First-principles data

Mg$_2$Rh$_3$O$_8$ (space group C2/m) by r2SCAN => rms atomic displacement of magnesium per Cartesian direction at 0 K 0.052 Å, rms atomic displacement of rhodium per Cartesian direction at 0 K 0.031 Å, rms atomic displacement of oxygen per Cartesian direction at 0 K 0.054 Å
Mn$_2$GaCr$_3$S$_8$ (space group R-3m), at 600 K by r2SCAN => phonon frequency below which 50% of the heat is carried 53 cm⁻¹, phonon frequency below which 90% of the heat is carried 152 cm⁻¹
SrSi$_7$P$_{10}$ (space group P1), at 300 K by r2SCAN => a-axis phonon thermal conductivity κ$_{ph}$ 1.9 W/m-K, phonon thermal conductivity along b 1.7 W/m-K, lattice thermal conductivity along the c axis 1.7 W/m-K
ZnBeS$_2$ (space group Pna2$_1$), hole transport by HSE06+SOC => Seebeck coefficient S at T = 900 K and doping concentration 1e+18 cm⁻³ 711 uV/K, Seebeck coefficient S at T = 900 K and doping concentration 1e+19 cm⁻³ 513 uV/K, Seebeck coefficient S at T = 900 K and doping concentration 1e+20 cm⁻³ 319 uV/K, Seebeck coefficient S at T = 900 K and doping concentration 1e+21 cm⁻³ 146 uV/K
Zn3BeO4 (space group Pmn21) by r2SCAN => rms atomic displacement of zinc per Cartesian direction at 298 K 0.080 Å, rms atomic displacement of beryllium per Cartesian direction at 298 K 0.076 Å, rms atomic displacement of oxygen per Cartesian direction at 298 K 0.075 Å
YScTeO$_6$ (space group P-31c) by r2SCAN => maximum phonon wavenumber 745 cm⁻¹, maximum longitudinal phonon frequency at the Gamma point 745 cm⁻¹, phonon band centre 381 cm⁻¹, Θ$_D$ from the first moment of the phonon DOS 732 K, width of the largest phonon bandgap 28 cm⁻¹, ZPE 70.9 meV atom⁻¹
C$_{16}$H$_{12}$NiO$_{12}$ (space group P-1) by r2SCAN+rVV10 and HSE06 => clamped-ion dielectric permittivity ε(∞) 3.10, phonon contribution to the static permittivity 1.17, n 1.76, Δn 0.462, sub-gap reflectivity R 0.076, electronic polarizability α$_e$ 35.8 Å³ per formula unit
CuBeGaSe$_3$ (space group Cm), hole transport by HSE06+SOC => Seebeck coefficient S at T = 300 K and doping concentration 1e+18 cm⁻³ 559 uV/K, Seebeck coefficient S at T = 300 K and doping concentration 1e+19 cm⁻³ 361 uV/K, Seebeck coefficient S at T = 300 K and doping concentration 1e+20 cm⁻³ 167 uV/K, Seebeck coefficient S at T = 300 K and doping concentration 1e+21 cm⁻³ 28 uV/K
RbCd(CO$_3$)F (space group P-6m2), hole transport by r2SCAN+SOC (remark: The holes are so heavy that they may hop rather than move in bands, which the calculation assumes) => maximum S²σ/τ at 300 K 14 ×10¹⁰ W/(m K² s), maximum S²σ/τ at 600 K 24 ×10¹⁰ W/(m K² s), maximum S²σ/τ at 900 K 24 ×10¹⁰ W/(m K² s)
Na4MgSi2Se6 (space group C2) by r2SCAN => percent a-axis strain at 1% volumetric strain 0.28, percentage b-axis strain at 1% volumetric strain 0.32, % change in c per 1% change in cell volume 0.39
BaAg$_2$GeSe$_4$ (space group I222), hole transport by r2SCAN+SOC (remark: The undoped crystal's own electrons and holes change the coefficient by 10 μV/K or more up to 10¹⁸ per cm³ at 600 K and up to 10¹⁹ at 900 K, and the second set's often at heavier doping and lower temperature too. Those values hang on the gap, and on giving electrons and holes the same relaxation time. r2SCAN usually makes a gap too narrow. HSE06 gives these bands a gap of 0.93 eV) => Seebeck coefficient S at T = 300 K and doping concentration 1e+18 cm⁻³ 372 uV/K, Seebeck coefficient S at T = 300 K and doping concentration 1e+19 cm⁻³ 185 uV/K, Seebeck coefficient S at T = 300 K and doping concentration 1e+20 cm⁻³ 56 uV/K
Cs$_2$Fe$_2$P$_3$O$_8$F$_7$ (space group Aea2) by r2SCAN+U (remark: has imaginary modes; without LO-TO splitting) => maximum zone-center phonon frequency (no LO-TO splitting) 1301 cm⁻¹
Bi$_3$AlO$_6$ (space group Cmc2$_1$), n-type conduction by r2SCAN+SOC => Seebeck coefficient S at T = 300 K and doping concentration 1e+18 cm⁻³ -622 uV/K, Seebeck coefficient S at T = 300 K and doping concentration 1e+19 cm⁻³ -424 uV/K, Seebeck coefficient S at T = 300 K and doping concentration 1e+20 cm⁻³ -230 uV/K, Seebeck coefficient S at T = 300 K and doping concentration 1e+21 cm⁻³ -58 uV/K
CaBe$_2$P$_2$ (space group P-3m1) by HSE06+SOC => carrier concentration n = p in the undoped material at 900 K 2.7e+16 per cm³
Ca$_2$HfS$_4$ (space group Cmmm) by r2SCAN (remark: without LO-TO splitting) => maximum zone-center phonon frequency (no LO-TO splitting) 310 cm⁻¹
Ag$_2$CdSiSe$_3$S (space group Cm) by r2SCAN and r2SCAN+rVV10 (remark: signs depend on the cell's orientation) => r$_{53}$ 0.87 pm/V, r$_{62}$ 0.53 pm/V, r$_{33}$ -0.04 pm/V, r$_{21}$ -0.02 pm/V